CaRu$_4$Sn$_6$(001) slab [I$\bar{4}$2m, no. 121], 4.9 Å thick film / DFT-r2SCAN / surface energy: 1.4 J/m²
Sc$_3$AsTe(100) slab [P2$_1$/m, no. 11], 6.4 Å thick film / r2SCAN+SOC / surface energy: 1.0 J/m²
SrNbO$_3$(11$\bar{2}$0) slab [R$\bar{3}$c, no. 167], 5.7 Å thick film / DFT-PBEsol / surface energy: 1.3 J/m²
ZnV$_2$O$_6$(110) slab [Amm2, no. 38], 3.7 Å thick film / OFR2 (remark: doubtful: it includes the strain energy of another functional's geometry) / surface energy: 0.4 J/m²
NiCu$_2$(0001) slab [P$\bar{3}$m1, no. 164], 18.4 Å thick film / WC (remark: doubtful: it includes the strain energy of another functional's geometry) / surface energy: 1.7 J/m²
CoPdSn$_2$(10$\bar{1}$0) slab [P$\bar{3}$m1, no. 164], 10.2 Å thick film / DFT-PBEsol / surface energy: 1.3 J/m²
LaCuIn$_3$(100) slab [I4mm, no. 107], 4.5 Å thick film / DFT-PBEsol / surface energy: 1.0 J/m²
Hf$_2$Ta$_2$CN$_3$(11$\bar{2}$0) slab [P$\bar{3}$m1, no. 164], 7.7 Å thick film / DFT-r2SCAN / surface energy: 2.9 J/m²
NiCu$_5$(010) slab [Amm2, no. 38], 5.0 Å thick film / DFT-r2SCAN / surface energy: 2.0 J/m²
Mg4IrPtIn2 [P-6m2], (11-20) surface, 4.6 Å film / DFT-r2SCAN / surface energy: 0.9 J/m²
hcp Sn [P63/mmc], (10-11) surface, 10.2 Å film / PET-OMAD-S (machine-learned potential) / surface energy: 0.4 J/m² [measured: Sn (I41/amd): mean surface energy 0.685 J/m² (solid-vapour, at the melting point)]
SrLa$_2$(10$\bar{1}$0) slab [P$\bar{3}$m1, no. 164], 16.4 Å thick film / SevenNet-0 (machine-learned potential) / surface energy: 0.2 J/m²
ThTlTe$_2$Br(001) slab [P2$_1$/m, no. 11], 9.1 Å thick film / DFT-HSE06 / surface energy: 0.1 J/m²
Hf$_5$Mn$_4$Ga(110) slab [P4/mmm, no. 123], 6.7 Å thick film / DFT-r2SCAN / surface energy: 1.7 J/m²
VFePtPd(100) slab [I$\bar{4}$m2, no. 119], 7.5 Å thick film / DFT-r2SCAN (remark: doubtful) / surface energy: 2.4 J/m²
KGaSe$_2$(001) slab [C2/c, no. 15], 16.1 Å thick film / PET-OMat-S (machine-learned potential) / surface energy: 0.3 J/m²
SmCoSb2 [P4/nmm], (100) surface, 6.4 Å film / PET-OMat-S (machine-learned potential) / surface energy: 0.8 J/m²
AuAg4In [P3m1], (11-20) surface, 5.9 Å film / PET-OMat-S (machine-learned potential) / surface energy: 0.6 J/m²
CaRu$_2$GeAs(100) slab [I4mm, no. 107], 4.2 Å thick film / DFT-r2SCAN / surface energy: 1.7 J/m²
AgAuPdSn(110) slab [F$\bar{4}$3m, no. 216], 4.6 Å thick film / r2SCAN+rVV10 (remark: doubtful: the cells may differ in a second way, such as a distortion that only some of them made, so their differences needn't come from the stated change) / surface energy: 1.0 J/m²
LaScNiS3 [P21/m], (010) surface, 5.6 Å film / r2SCAN+rVV10 / surface energy: 1.3 J/m²
Hf$_3$Zr$_2$Ti$_2$N$_7$(001) slab [C2/m, no. 12], 13.9 Å thick film / OFR2 (remark: doubtful: it includes the strain energy of another functional's geometry) / surface energy: 2.4 J/m²
TiMo$_4$(10$\bar{1}$1) slab [R$\bar{3}$m, no. 166], 11.0 Å thick film / DFT-r2SCAN / surface energy: 3.4 J/m²
Ta$_2$CN(11$\bar{2}$0) slab [P3m1, no. 156], 8.1 Å thick film / PET-MAD-S 1.6 (machine-learned potential) / surface energy: 1.9 J/m²
SrNiSi$_2$(11$\bar{2}$0) slab [R3m, no. 160], 3.9 Å thick film / DFT-PBEsol / surface energy: 1.1 J/m²
VAu$_8$(110) slab [I4/mmm, no. 139], 6.2 Å thick film / MACE-MPA-0 (machine-learned potential) (remark: not the ground state) / surface energy: 0.7 J/m²
RhSn$_4$(110) slab [Ccce, no. 68], 11.1 Å thick film / DFT (LDA) (remark: doubtful: it includes the strain energy of another functional's geometry) / surface energy: 0.9 J/m²
Fe3Al2Ge [P63/mmc], (10-10) surface, 4.2 Å film / SevenNet-0 (machine-learned potential) / surface energy: 1.9 J/m²
CsRbTlBi(010) slab [Imm2, no. 44], 15.7 Å thick film / HISS (remark: doubtful: it includes the strain energy of another functional's geometry) / surface energy: 0.2 J/m²
Li$_2$EuGeS$_4$(100) slab [I$\bar{4}$2m, no. 121], 16.2 Å thick film / DFT-PBEsol / surface energy: 0.5 J/m²
Fe$_2$CoNi$_4$(110) slab [I4/mmm, no. 139], 8.7 Å thick film / MEAM (force field) / surface energy: 2.1 J/m²
SrMg4Ga2 [Cmmm], (100) surface, 11.3 Å film / PET-OMAD-S (machine-learned potential) / surface energy: 0.8 J/m²